Within HSE06 on r²SCAN geometries, a Zn atom (bonded to 4 O; 2.61 Å from the defect) at an O vacancy (charge +2; the missing O was bonded to 1 Ga and 2 Zn; nearest metals Ga at 1.9 Å, Zn at 2.6 Å, Zn at 3.0 Å, Ga at 3.0 Å and Zn at 3.6 Å) in Ga-Zn-O in the amorphous phase (Ga:Zn at. ratio 1:2) (remark: such values missed their lab check; a learned potential made the glass) is found to have a ⁶⁷Zn quadrupole coupling C_Q (eQV_zz/h) of -37.0 MHz.
Within optB88-vdW//rev-vdW-DF2, the reaction OH* → H* + O* on Rh(211) precovered with 7.5 C per nm² (1.07 nm² cell) (remark: not checked against measurements; the surface itself rearranges; the search may have missed a lower arrangement of the layer; may include a further rebuilding of the surface) is found to have a reaction energy relative to isolated adsorbed species, without coadsorbate interactions of 0.15 eV.
The Si-Nb pair (Si_Hf–Nb_Hf) in monoclinic HfO2 [P2_1/c] (net spin moment: 0 μB for charge +1, 1 μB for charge 0) was studied in DD-r²SCAN (remark: such values missed their lab check), where its emission bandwidth at 0 K for electron capture by a center of charge +1 equals 0.57 eV.
Within DFT-PBEsol, wurtzite-type GaN with magnesium substituted on 8.33% and germanium on 8.33% of the cation sites (stress-free, single Ga40Mg4Ge4N48 special quasirandom structure, collective polarization reversal through the hexagonal-BN-like intermediate) (remark: not checked against measurements) is found to have a switching barrier Eb of 411.7 meV per formula unit, an energy of the switched state referenced to the as-built state, dopants staying on the same sites of 1.9 meV per formula unit and a switched charge density along c divided by two (Ps) of 132.9 μC/cm².
An O atom (bonded to 1 In, 2 Ga and 1 Zn; 3.94 Å from the defect) at an O vacancy holding one H (charge -1; as H on metal; the missing O was bonded to 1 In, 2 Ga and 1 Zn; nearest metals Zn at 2.1 Å, In at 2.2 Å, Ga at 2.2 Å, Ga at 2.8 Å and Zn at 3.1 Å) in amorphous In-Ga-Zn oxide (In:Ga:Zn = 1:4:1) was studied in DFT (r2SCAN) (remark: not checked against measurements; a learned potential made the glass; it may ionize in a larger cell; metals trap two of the electrons, and in HSE06 such forms are almost never as stable as charge +1; without the cell's charged background, about 0.2 eV higher per unit of positive charge; with the core hole its sign may differ), where its initial-state O 1s core-level shift (CLS) from the mean O binding energy in the defect-free film equals -0.01 eV and its ΔEB(O 1s, initial state) with respect to the same site in the defect-free cell equals -0.30 eV.
Within DFT (r2SCAN), Ru substituting for Ti at the coincidence interface of C54 TiSi2(001) with Ti-terminated TiN(111) (substituting on the most open Ti site, one solute atom per 1.38 nm², matched at 7:19 surface cells, rotated by 4.2°, TiN strained by -3.1% and -3.6%, with a the shortest axis and c the longest) (remark: not checked against measurements; an idealized interface, with no sites tried inside the TiN; may not be fully relaxed; the host has moments that may be an artifact; the interface was relaxed in a higher electronic state) is found to have an energy change on moving the solute from a substitutional site in bulk TiSi2 to the segregation site of -0.74 eV.
A C atom (bonded to 3 H and O; one of 3 alike) of intact adsorbed SiPh(OMe)3 on clean Mo(110) (0.65 nm⁻² coverage) was studied in RPBE ΔSCF on r²SCAN+rVV10 geometries (remark: its lab check passed, but had no case like this), where its BE(C 1s) relative to the Fermi edge with single-line experimental calibration equals 286.62 eV.
A Cl atom (bonded to Ta; accepting 2 H bonds from O; one of 3 alike) of intact adsorbed TaCl5 on ZrO2(-111) (monoclinic, hydroxylated, bridging OH at 4.5 nm⁻²) (0.75 nm⁻² coverage) was studied in PBEsol ΔSCF on r²SCAN+rVV10 geometries (remark: not checked against measurements; a bond of the surface opens), where its Cl 2p3/2 binding energy shift with respect to the mean Cl bonded to Ta in the free TaCl5 molecule (5 atoms) equals -2.27 eV.